Computed values

1. Ru₂Al₃ [I4/mmm, #139], Ti diffusion via vacancies, occupying the Al lattice site, associated with a missing Al atom: RPBE on r²SCAN geometries (remark: the same calculation in r2SCAN missed its lab check; a lower, disordered structure isn't counted; an upper bound) activation energy of diffusion at a fixed vacancy concentration 0.86 eV
2. dimolybdenum carbide (Mo₂C) [Pbcn, #60], Pt diffusion via vacancies, Mo-site substitution plus Mo vacancy, a < c < b cell convention: PBEsol on r²SCAN geometries (remark: the same calculation in r2SCAN missed its lab check) activation energy of diffusion at a fixed vacancy concentration 2.39 eV
3. OsAl [Pm3̄m, #221], Sn diffusion via vacancies, occupying the Al lattice site, associated with a missing Al atom: optB86b-vdW on r²SCAN geometries (remark: the same calculation in r2SCAN missed its lab check; an upper bound) activation energy of diffusion at a fixed vacancy concentration 3.33 eV
4. NiAl [Pm-3m], Cr migration by the vacancy mechanism, on Ni's site, paired with a vacancy of Ni: DFT-r2SCAN (remark: this method missed its lab check; an upper bound) activation energy of diffusion at a fixed vacancy concentration 2.79 eV
5. tantalum diboride (TaB₂) [P6/mmm, #191], Cd diffusion via vacancies, occupying the Ta lattice site, associated with a missing Ta atom: DFT-r2SCAN (remark: this method missed its lab check; the ideal crystal is unstable in this method; a structure wasn't relaxed in its final electronic state) activation energy of diffusion at a fixed vacancy concentration 5.97 eV
6. rhodium silicide (RhSi) [Pnma, #62], Pt diffusion via vacancies, Rh-site species + V_Rh pair, cell setting with b < a < c: DFT-r2SCAN (remark: this method missed its lab check) activation energy of diffusion at a fixed vacancy concentration 2.89 eV
7. NiSi2 [Fm-3m], Li migration by the vacancy mechanism, on Si's site, paired with a vacancy of Si: DFT-r2SCAN (remark: this method missed its lab check; may not be converged with the cell's size; an upper bound) activation energy of diffusion at a fixed vacancy concentration 1.68 eV
8. NbC [Fm-3m], Cd migration by the vacancy mechanism, on Nb's site, paired with a vacancy of Nb: PBEsol on r²SCAN geometries (remark: the same calculation in r2SCAN missed its lab check; the ideal crystal is unstable in this method; an upper bound) activation energy of diffusion at a fixed vacancy concentration 3.32 eV
9. zirconium carbide (ZrC) [Fm3̄m, #225], Ir diffusion via vacancies, occupying the C lattice site, associated with a missing C atom: PBEsol on r²SCAN geometries (remark: the same calculation in r2SCAN missed its lab check) activation energy of diffusion at a fixed vacancy concentration 2.15 eV
10. Ni₂Al₃ [P3̄m1, #164], Sb diffusion via vacancies, begun from Sb on an Ni site and an Ni vacancy, lowest pair configuration with Sb relocated to an Al site: optB86b-vdW on r²SCAN geometries (remark: the same calculation in r2SCAN missed its lab check; may not be converged with the cell's size; an upper bound) activation energy of diffusion at a fixed vacancy concentration 1.09 eV
11. titanium nitride (TiN) [Fm3̄m, #225], Os diffusion via vacancies, occupying the Ti lattice site, associated with a missing Ti atom: RPBE on r²SCAN geometries (remark: the same calculation in r2SCAN missed its lab check) activation energy of diffusion at a fixed vacancy concentration 2.94 eV
12. CuAl2 [I4/mcm], Nb migration by the vacancy mechanism, on Al's site, paired with a vacancy of Al: optB86b-vdW on r²SCAN geometries (remark: the same calculation in r2SCAN missed its lab check) activation energy of diffusion at a fixed vacancy concentration 0.68 eV
13. titanium carbide (TiC) [Fm3̄m, #225], Sn diffusion via vacancies, occupying the C lattice site, associated with a missing C atom: optB86b-vdW on r²SCAN geometries (remark: the same calculation in r2SCAN missed its lab check) activation energy of diffusion at a fixed vacancy concentration 2.78 eV
14. IrSi [Pnma], Au migration by the vacancy mechanism, on Si's site, paired with a vacancy of Si, axes b < a < c: optB86b-vdW on r²SCAN geometries (remark: the same calculation in r2SCAN missed its lab check) activation energy of diffusion at a fixed vacancy concentration 0.50 eV
15. MoSi2 [I4/mmm], Mg migration by the vacancy mechanism, on Si's site, paired with a vacancy of Si: DFT-r2SCAN (remark: this method missed its lab check; may not be converged with the cell's size) activation energy of diffusion at a fixed vacancy concentration 1.01 eV
16. molybdenum monocarbide (MoC) [P6̄m2, #187], Mg diffusion via vacancies, occupying the Mo lattice site, associated with a missing Mo atom: optB86b-vdW on r²SCAN geometries (remark: the same calculation in r2SCAN missed its lab check) activation energy of diffusion at a fixed vacancy concentration 2.40 eV
17. HfC [Fm-3m], Y migration by the vacancy mechanism, on Hf's site, paired with a vacancy of Hf: DFT-r2SCAN (remark: this method missed its lab check; a lower path may be missing) activation energy of diffusion at a fixed vacancy concentration 4.45 eV
18. ruthenium monosilicide (RuSi) [Pm3̄m, #221], Mo diffusion via vacancies, occupying the Ru lattice site, associated with a missing Ru atom: DFT-r2SCAN (remark: this method missed its lab check; may not be converged with the cell's size; an upper bound) activation energy of diffusion at a fixed vacancy concentration 3.79 eV
19. trinickel silicide (Ni₃Si) [Pm3̄m, #221], Mn diffusion via vacancies, occupying the Ni lattice site, associated with a missing Ni atom: DFT-r2SCAN (remark: this method missed its lab check; an upper bound) activation energy of diffusion at a fixed vacancy concentration 1.10 eV
20. rhodium aluminide (RhAl) [Pm3̄m, #221], W diffusion via vacancies, occupying the Rh lattice site, associated with a missing Rh atom: optB86b-vdW on r²SCAN geometries (remark: the same calculation in r2SCAN missed its lab check) activation energy of diffusion at a fixed vacancy concentration 3.62 eV
21. RuTi [Pm3̄m, #221], La diffusion via vacancies, begun from La on an Ru site and an Ru vacancy, lowest pair configuration with La relocated to an Ti site: DFT-r2SCAN (remark: this method missed its lab check; a structure wasn't relaxed in its final electronic state; may not be converged with the cell's size; an upper bound) activation energy of diffusion at a fixed vacancy concentration 3.19 eV
22. tantalum nitride (TaN) [P6̄2m, #189], Ga diffusion via vacancies, occupying the Ta lattice site, associated with a missing Ta atom: PBEsol on r²SCAN geometries (remark: the same calculation in r2SCAN missed its lab check; may not be converged with the cell's size) activation energy of diffusion at a fixed vacancy concentration 4.67 eV
23. Ti2CN [I41/amd], Au migration by the vacancy mechanism, an ordered alloy, on Ti's site, paired with a vacancy of Ti: PBEsol on r²SCAN geometries (remark: the same calculation in r2SCAN missed its lab check) activation energy of diffusion at a fixed vacancy concentration 2.29 eV
24. molybdenum mononitride (MoN) [Pnma, #62], Ga diffusion via vacancies, replacing molybdenum, paired with a molybdenum vacancy, with b < c < a: optB86b-vdW on r²SCAN geometries (remark: the same calculation in r2SCAN missed its lab check; the perfect host can distort, which makes this less sure; a structure wasn't relaxed in its final electronic state) activation energy of diffusion at a fixed vacancy concentration 2.71 eV